clean cobalt (0001) surface, ordered monolayer of the alkyne C10H18 (R-C≡CH → RCC* + ½ H2, R = octyl), areal density 3.81 nm⁻², 1-molecule supercell by rev-vdW-DF2 (remark: not checked against measurements; uncertain by about 0.2 μB) → change in the ferromagnetic slab's spin moment on coating -1.8 μB per molecule